First-principles data

1. clean Ru(0001) surface, reaction Ru(tmm)(CO)3 → C7H5O3Ru* + H* (by C-H scission; Ru(tmm)(CO)3 = tricarbonyl(trimethylenemethane)ruthenium) at a full inhibitor layer of imidazole (bound by imidazole → C3H3N2* + ½ H2; 4.4 per nm²), less one molecule per cell,, 1.57 nm² slab cell, gas phase at 10 Pa: transition-state theory on r2SCAN+rVV10 (remark: not checked against measurements; the top may be a constrained point on the way into the layer; with estimated vibrations) Arrhenius activation energy at 250 °C, relative to the adsorbed state 0.54 eV, log10 of the prefactor of the reaction from the adsorbed state in s⁻¹ at 250 °C 12.5, log10 of the surface reaction rate constant relative to the adsorbed state, k in s⁻¹, T = 250 °C 7.3, log10 kr (reverse reaction, kr in s⁻¹) at 250 °C 5.3, log10 of the reaction probability at 250 °C -3.5
2. clean Cu(110) surface, reaction Ru(tmm)(CO)3 → C7H5O3Ru* + H* (by C-H scission; Ru(tmm)(CO)3 = tricarbonyl(trimethylenemethane)ruthenium), slab cell with a surface area of 1.08 nm²: rev-vdW-DF2//r2SCAN+rVV10 (remark: r2SCAN+rVV10 missed its lab check on barriers; a higher saddle may lie on the way; the adsorbed molecule has a nearly broken bond) activation energy from the adsorbed state 1.11 eV
3. bare TiN(100) surface, Mo(CO)6 adsorbed on a full inhibitor layer of 1,2,4-triazole (bound by triazole → C2H2N3* + ½ H2; 5.6 per nm²), 1.78 nm² slab cell, gas phase at 10 Pa: transition-state theory on optB88-vdW//r2SCAN+rVV10 (remark: not checked against measurements; with estimated vibrations) log10 of the fractional coverage of physisorbed or chemisorbed intact molecules in equilibrium with the gas at 250 °C, not counting reactions -6.2
4. OH-terminated amorphous HfO2 (6.7 OH nm⁻²), reaction O-H* + HfCl4 → O-HfCl3* + HCl at a full inhibitor layer of FC6H4NH2 (bound by FC6H4NH2 + OH* → C6H5NF* + H2O; 3.3 per nm²), 1.19 nm² slab cell, gas phase at 10 Pa: transition-state theory on HSE06-D3(BJ)//r2SCAN+rVV10 (remark: not checked against measurements; from a constrained structure, not a true saddle; one patch of a glass that a learned potential made; the top may be a constrained point on the way into the layer; with estimated vibrations) log10 of the site-normalised net rate (s⁻¹) at 150 °C, parallel reactions not considered 4.0, log10 of the site-normalised net rate (s⁻¹) at 250 °C, parallel reactions not considered 3.5, log10 of the site-normalised net rate (s⁻¹) at 350 °C, parallel reactions not considered 3.0